Computed values

According to MACE-MPA-0 (machine-learned potential), Ag2TaNbO6 in R-3 has an elastic stiffness constant C44 of 66.90 GPa, a Poisson's ratio (Voigt–Reuss–Hill average) of 0.314, a longitudinal sound velocity vl (polycrystalline) of 5.765 km/s, a transverse elastic wave velocity in the polycrystal of 3.003 km/s and a Debye temperature (elastic) of 430.3 K.